DFT results

gas-phase PH2⁺ production via e⁻ + PH2(NH2) → PH2⁺ + NH2 + 2e⁻ was studied in r2SCAN-D4//ωB97X-D3(BJ) (remark: not checked against measurements), where its thermochemical threshold Eth(0 K) equals 13.11 eV.
Within DFT-r2SCAN, the CsCl-type RhAl(110) / C11b WSi2(110) junction (bottom-up sequence, lattice matching 11:8 (surface cells), largest strain 2.1%, in-plane rotation of close-packed rows 13° per successive crystal) (remark: an idealized interface) is found to have a net Bader charge per unit area on the bottom RhAl layer of 1.1 e/nm² and a net Bader charge per unit area on the top WSi2 of -1.1 e/nm².
the aqueous cleavage of the Si-Cl bond of Si(OSiH3)3-Cl (a cluster model of SiO2 with leftover Cl) by water (helped by HF) (3 further explicit waters, etchant at 1 mol/L, associative path) was studied in LC-ωPBE-D3(BJ)/SMD//B3LYP-D4 (remark: this method missed its lab check), where its largest free energy barrier at 25 °C measured from the reactants or any preceding minimum equals 61.1 kJ mol⁻¹ and its log10 of the pseudo-first-order Eyring rate constant per bond in s⁻¹ at 25 °C and 1 mol/L etchant equals 2.1.
Within DD-PBE0 on HSE06 geometries, a substitutional C dopant paired with an interstitial F atom in diamond cubic elemental silicon [Fd-3m] (charge 0, spin 1/2, about Cs symmetry, nucleus: Si with 4 Si at 2.35 to 2.39 Å, 5.14 Å from the atom with the most spin) (remark: this charge is never the stable one; probably depends on the cell's size; the isotropic part lacks core polarization) is found to have a ²⁹Si a_iso of -46.6 MHz and a ²⁹Si dipolar hyperfine coupling T (A∥ = a_iso + 2T) of -1.66 MHz.
The reaction Si-H* + TiCl4 → Si-TiCl3* + HCl (ligand exchange on a hydrogen-ended surface) on Si0.5Ge0.5(100)-(2×1), with one H on each dimer atom (1.22 nm² cell) was studied in transition-state theory on r2SCAN+rVV10 (remark: not checked against measurements; one random arrangement of the alloy), where its log10 of the surface reaction rate constant in s⁻¹, starting from the adsorbed state, at 300 °C equals 0.0 and its log10 of the surface reaction rate constant in s⁻¹, starting from the adsorbed state, at 400 °C equals 1.9.
A vacancy of C next to a vacancy of C in 4H-SiC [P63mc] (4H polytype, charge 0, on the C site with 4 Si at 1.89 Å, atom: C with 4 Si at 1.87 to 1.93 Å, 3.0 Å from the defect) was studied in HSE06 ΔSCF on r2SCAN geometries (remark: such values missed their lab check), where its C 1s core-level shift relative to the same site in the perfect crystal equals 0.23 eV and its C 1s BE shift referenced to the mean over C sites in the pristine host equals 0.26 eV.
Within transition-state theory with Eckart tunneling on CCSD(T)//ωB97X-D3(BJ), gas-phase ligand exchange between Ti(CH3)Cl3 and BH3 to form TiHCl3 and BH2CH3 (remark: not checked against measurements; part of the path wasn't followed, so the barrier may be higher; overstated, as the saddle lies below the reactants; the pair may be trapped as a complex; its basis overbinds saddles with such heavy atoms, so the barrier is probably too low) is found to have a base-10 logarithm of the limiting high-pressure rate constant k∞ in cm³ molecule⁻¹ s⁻¹ at 100 °C of -14.1, a base-10 logarithm of the limiting high-pressure rate constant k∞ in cm³ molecule⁻¹ s⁻¹ at 200 °C of -13.7, a base-10 logarithm of the limiting high-pressure rate constant k∞ in cm³ molecule⁻¹ s⁻¹ at 300 °C of -13.5 and a base-10 logarithm of the limiting high-pressure rate constant k∞ in cm³ molecule⁻¹ s⁻¹ at 400 °C of -13.3.
Within PBE0-D3(BJ)//ωB97X-D3(BJ), the production of NH2⁻ plus RhCl2 by dissociative attachment of a free electron to vapor-phase RhCl2(NH2) (remark: not checked against measurements; a ground state's spin is unsure) is found to have a thermochemical threshold Eth(0 K) of 1.55 eV.
Within transition-state theory on ωB97M-V//r2SCAN+rVV10, the reaction AlCl3(g) → AlCl2* + Cl* (dissociative adsorption; AlCl2 goes to the N atom and Cl to the Ga atom) at two top atoms that surface each other across a trough (bare Ga and bare N) on clean GaN(10-10) (1.32 nm² cell) (remark: r2SCAN+rVV10 missed its lab check on barriers) is found to have a log10 of the surface reaction rate constant in s⁻¹, starting from the adsorbed state, at 700 °C of 10.9, a log10 of the surface reaction rate constant in s⁻¹, starting from the adsorbed state, at 900 °C of 11.1 and a log10 of the surface reaction rate constant in s⁻¹, starting from the adsorbed state, at 1100 °C of 11.3.
Within r2SCAN + a Boltzmann size-effect model, AuCu3-type Ga3Sc (single-crystalline, (001) top surface, I ∥ [100], specularity parameter p = 0 at all surfaces) (remark: not checked against measurements; its bulk resistivity comes from a calculation that missed its lab check) is found to have a thin-film resistivity at 295 K and 5 nm thickness of 21.7 μΩ cm, a thin-film resistivity at 295 K and 10 nm thickness of 17.3 μΩ cm and a thin-film resistivity at 295 K and 20 nm thickness of 14.9 μΩ cm.
An O atom (neighbours Zn at 1.93 Å (which has 4 O), In at 2.09 Å (4 O), In at 2.29 Å (5 O), Zn at 2.42 Å (5 O); 2.71 Å from the defect) at an O vacancy (charge +2; the missing O was bonded to 2 In and 1 Ga; nearest metals In at 2.2 Å, Ga at 2.7 Å, Zn at 2.7 Å, In at 2.7 Å and Zn at 3.0 Å) in In-Ga-Zn oxide (amorphous, 2:1:1 metal atomic ratio) (broadening of 1 eV, energy axis shifted so the ZnO peak matches experiment) was studied in LAK with a full core hole on r2SCAN geometries (remark: such values missed their lab check; a learned potential made the glass), where its X-ray absorption onset E_onset at the O K edge (0.25 Mb criterion) equals 530.07 eV, its O K-edge XAS intensity-weighted average energy (IWAE, 528–548 eV) equals 538.10 eV, its O K-edge XAS peak position (1st of 7 peaks) equals 530.3 eV, its photon energy of O K-edge absorption peak 2 of 7 equals 532.2 eV, its energy of the 3rd of 7 absorption maxima at the oxygen K edge equals 533.6 eV and its O K-edge XAS peak position (4th of 7 peaks) equals 535.6 eV.
Within DFT-r2SCAN, an interstitial O atom in monoclinic Al7GaN8 [Cm] (chemically ordered alloy) is found to have a Bader charge of the O atom in charge state +1 of -1.08 e, a Bader charge of the O atom in charge state 0 of -1.14 e and a Bader charge of the O atom in charge state -2 of -1.76 e.